Simulation summary

formula, symmetry, case, functional, remark, result
Cr₄FeAl₅, P4/mmm, -, r²SCAN, -, reflectance at 589 nm 50.21 %; refractive index at 589 nm 3.472; extinction coefficient at 589 nm 2.810; refractive index at 193 nm 2.389; extinction coefficient at 193 nm 2.004
Ag3TeSe4, Cmmm, +0.5% uniaxial strain along [001], PET-OMat-S (machine-learned potential), "doubtful: the cells may differ in a second way, such as a distortion that only some of them made, so their differences needn't come from the stated change", "energy relative to the unstrained cell -5.174 meV/atom; uniaxial stress, positive in tension 0.192 GPa"
HfZrTi₂O₈, P422, -, PET-OMat-S (machine-learned potential), -, volume 10.7 Å³ per atom
C₆H₆O₄, P2₁, at p = 4 GPa, r2SCAN+D3(BJ), -, mean electron mass 1.79 electron masses
W₂Ir₃Zn, P4/mmm, -, HLE17, -, reflectance at 589 nm 62.85 %; refractive index at 589 nm 4.245; extinction coefficient at 589 nm 4.266; refractive index at 193 nm 1.252; extinction coefficient at 193 nm 2.540
LiO2, Pa-3, at 10 GPa, DFT-LDA, -, density of states within about 0.4 eV of the Fermi level 1.038 states/eV per atom
C₁₆H₄F₆P₂Se₂, P1̄, at p = 3 GPa, optB88-vdW, -, hole mass (harmonic mean over directions) 1.759 m_e
AgCo4, I4/m, +1.5% biaxial strain in the (001) plane, EAM (force field), -, volume 12.6 Å³ per atom
Ni₇GaAs₂, I4/mmm, (001) in-plane biaxial strain of +1%, MACE-MPA-0 (machine-learned potential), -, "energy relative to the unstrained cell 0.674 meV/atom; mean in-plane stress, positive in tension 0.822 GPa"
NbS, P6̄m2, -, r2SCAN+D3(BJ), -, density of states within about 0.2 eV of the Fermi level 0.586 states/eV per atom; mean Fermi velocity 5.884 10⁵ m/s
AuCo5Sn6, P-3m1, -, GGA-PBEsol, -, energy of formation -0.11 eV per atom
ZrHfSnS₆, P3m1, -, r2SCAN+rVV10, -, density 4.721 g/cm³; mean distance to the nearest neighbour 2.558 Å; lattice constant a 3.654 Å; lattice constant c 17.67 Å; mean distance from the S site to its 3 nearest neighbours 2.558 Å
NbRu₂Ag, P4/mmm, -, PET-OMat-S (machine-learned potential), without LO-TO splitting, top optical phonon 217 cm⁻¹
LaCoSb, I41md, -, r²SCAN, -, volume 23.7 Å³ per atom
BaLa2MgS5, I4/mcm, -1% uniaxial strain along [110], r²SCAN, -, calculated band gap 1.82 eV
FeCoCl₃I, P1, -, r²SCAN, -, largest spin moment on one atom 3.457 μB
Cd₅ZnSTe₅, P3m1, -, PET-OMat-S+D3(BJ) (machine-learned potential), -, bulk modulus 43 GPa
Pb₂Cr₃As₂O₂, I4̄m2, (001) in-plane biaxial strain of -1%, GGA-PBEsol, -, lattice constant a 3.876 Å; lattice constant c 19.73 Å; density 8.430 g/cm³; mean distance to the nearest neighbour 2.321 Å; shortest distance from Pb to its first shell of neighbours 2.609 Å; longest distance from Pb to its first shell of neighbours 2.799 Å
BeMg₆Te₇, R3, -, r2SCAN-L, -, mean electron mass 0.41 electron masses
Li₂MoSe₄, Fd3̄m, -, PBEsol+U, -, bulk modulus 32 GPa
EuOBr, P4/nmm, "uniaxially strained by +2.4% along [001], zero transverse strain", r2SCAN+D3(BJ), -, "density of states within about 0.2 eV of the Fermi level 0.450 states/eV per atom; spin polarisation near the Fermi level 99.94 %; largest spin moment on one atom 5.935 μB; energy relative to the unstrained cell 0.470 meV/atom; uniaxial stress, positive in tension 0.489 GPa"
WCo₇, Fm3̄m, -, PBEsol+DMFT, -, largest lasting moment of a d shell in the paramagnet 0.894 μB; largest instantaneous moment of a d shell 1.671 μB; mass enhancement of the quasiparticles 1.903
CO₂, Pa3̄, at p = 4 GPa, r2SCAN+D3(BJ), -, mean electron mass 0.78 electron masses
Ti₃MoC₃N, R3m, -, PET-MAD-S 1.6 (machine-learned potential), -, bulk modulus 261 GPa